First-principles data

r2SCAN+rVV10 gives 36.7Al₂O₃·56.1SiO₂·7.2K₂O glass (remark: a learned potential made the glass) a mean Z*_Al of 2.64 e, a mean Z*_K of 1.20 e, a mean Z*_O of -1.67 e and a mean Z*_Si of 3.07 e.

r2SCAN+rVV10 predicts that 80.2SiO₂·19.8La₂O₃ glass (remark: a learned potential made the glass) has a mean Z*_La of 3.98 e, a mean Z*_O of -1.90 e and a mean Z*_Si of 3.24 e.

r2SCAN+rVV10 predicts that 78GeO₂·22PbO glass (remark: a learned potential made the glass) has a mean Z*_Ge of 3.37 e, a mean Z*_O of -1.82 e and a mean Z*_Pb of 2.80 e.

r2SCAN+rVV10 predicts that 96.4ZrO₂·3.6Y₂O₃ glass (remark: a learned potential made the glass) has a mean Z*_O of -2.59 e, a mean Z*_Y of 4.00 e and a mean Z*_Zr of 5.18 e.

r2SCAN+rVV10 predicts that Sb₅₈Se₄₂ glass (remark: a learned potential made the glass) has a mean Z*_Sb of 1.88 e and a mean Z*_Se of -2.60 e.

r2SCAN+rVV10 gives 85Al₂O₃·15La₂O₃ glass (remark: a learned potential made the glass) a mean Z*_Al of 2.73 e, a mean Z*_La of 3.93 e and a mean Z*_O of -1.94 e.

r2SCAN+rVV10 gives B₂₇C₂₃N₁₉H₃₁ glass (mass density 2.721 g cm⁻³) (remark: a learned potential made the glass; the glass is under strong stress) a mean Z*_B of 1.64 e, a mean Z*_C of -0.50 e, a mean Z*_H of 0.05 e and a mean Z*_N of -1.90 e.

r2SCAN+rVV10 predicts that Ge₄₃Te₁₇Se₄₀ glass (remark: a learned potential made the glass) has a mean Z*_Ge of 2.20 e, a mean Z*_Se of -1.81 e and a mean Z*_Te of -1.34 e.

r2SCAN+rVV10 predicts that 77.3ZnO·22.7Ga₂O₃ glass (remark: a learned potential made the glass) has a mean Z*_Ga of 2.83 e, a mean Z*_O of -1.99 e and a mean Z*_Zn of 2.08 e.

r2SCAN+rVV10 predicts that Ga₂₀Ge₁₄Si₁₆S₅₀ glass (remark: a learned potential made the glass) has a mean Z*_Ga of 2.08 e, a mean Z*_Ge of 0.74 e, a mean Z*_S of -1.80 e and a mean Z*_Si of 2.34 e.

r2SCAN+rVV10 gives Ge₂₃Sb₁₈Se₅₉ glass (remark: a learned potential made the glass) a mean Z*_Ge of 2.39 e, a mean Z*_Sb of 2.64 e and a mean Z*_Se of -1.75 e.

r2SCAN+rVV10 gives amorphous Si92B8 oxynitride with 92% N (remark: a learned potential made the glass) a mean Z*_B of 2.10 e, a mean Z*_N of -2.42 e, a mean Z*_O of -2.07 e and a mean Z*_Si of 3.31 e.